Computed values

a bilayer of GaSe-type Ga2SSe (S-Ga-Ga-Se from the bottom) on PtSe2 in AbC AccA stacking, sites lettered from the bottom, anions in capitals, strained to a common lattice by HSE06 on r2SCAN+rVV10 geometries (remark: not checked against measurements) → absolute Γ-point VBM position (referenced to the vacuum above) -5.744 eV, wavefunction weight on layer 1 from the bottom at the valence band edge E_v 100 %, wavefunction weight on layer 2 from the bottom at the valence band edge E_v 0.00 %, E_C − E_vac (vacuum above, CBM at k = Γ + 0.44(M − Γ)) -3.799 eV, contribution of layer 1 from the bottom to the conduction band minimum 96 %, contribution of layer 2 from the bottom to the conduction band minimum 4 %
PtSSe (S/Pt/Se, bottom to top) atop monolayer PtS2, AbC AcB stacking, anion positions in capital letters, lowest plane first, strained to remove the lattice mismatch by LDA (remark: not checked against measurements) → VBM relative to the vacuum level above -5.044 eV, vacuum-aligned CBM (top-side vacuum reference) -4.367 eV